Calculated properties

r2SCAN+rVV10 run on C₂H₁₀CdCl₄N₂(010) surface in P2₁/c, terminated by HCl over H, from the bulk band edges finished: electron affinity (EA) = 3.1 eV
HSE06 run on Gd₂W₄O₁₅(001) surface in P2₁/c, terminated by O over Gd and O, from the bulk band edges finished: electron affinity (EA) = 1.5 eV
HSE06 run on CsAgO in I4/mmm, (001) surface, ending in CsAgO over CsAgO, from the bulk band edges finished: electron affinity (EA) = 1.7 eV
HSE06 run on Ag₂CdGeS₄(103) surface in I4̄2m, terminated by Ag over S, from the bulk band edges finished: electron affinity (EA) = 4.5 eV
HSE06 run on CuGa₂AsTe₂(100) surface in I4̄m2, terminated by CuGa₂AsTe₂ over CuGa₂AsTe₂, from the bulk band edges finished: electron affinity (EA) = 4.0 eV
r2SCAN run on Sr2Sn(OH)8 in P21/c, (010) surface, ending in H over O, from the bulk band edges finished: electron affinity (EA) = 1.4 eV
r2SCAN run on L21 Ru₂CrGe(111) surface, terminated by Ge over Ru, from the bulk band edges finished: electron affinity (EA) = 4.4 eV
HSE06 run on Gd₂WO₆(120) surface in P2₁2₁2₁, terminated by a half layer of O over a half layer of O and O, from the bulk band edges finished: electron affinity (EA) = 2.8 eV
r2SCAN+U run on weberite-type Na₂NiCrF₇(110) surface, terminated by a half layer of F over F and 2 F, from the bulk band edges finished: electron affinity (EA) = 3.4 eV
r2SCAN run on Pb₂O₃(011̄8) surface in R3̄, terminated by Pb over a half layer of O, a half layer of O, Pb, a half layer of O, Pb, a half layer of O, Pb, 2 O and Pb, from the bulk band edges finished: electron affinity (EA) = 3.7 eV
r2SCAN run on K3HSe2O8 in C2/c, (001) surface, ending in half a plane of K over K and 2 O, from the bulk band edges finished: electron affinity (EA) = 1.6 eV
HSE06 run on Ba₂Sb₂O₂Se₃(001) surface in C2/m, terminated by a half layer of Se over Sb, Se and O, from the bulk band edges finished: electron affinity (EA) = 3.8 eV
HSE06 run on CsCu₂Sc₃Te₆(201̄) surface in C2/m, terminated by a half layer of Cs over Te, from the bulk band edges finished: electron affinity (EA) = 2.9 eV
HSE06 run on RbInS₂(110) surface in C2/c, terminated by 2 S over In, from the bulk band edges finished: electron affinity (EA) = 2.8 eV
r2SCAN run on chalcopyrite ZnSnN₂(001) surface in I4̄2d, terminated by Zn (out of ZnSn) over 2 N, from the bulk band edges finished: electron affinity (EA) = 4.7 eV
HSE06 run on LiAlSi(311) surface in F4̄3m, terminated by a half layer of Li over Si, from the bulk band edges finished: electron affinity (EA) = 3.9 eV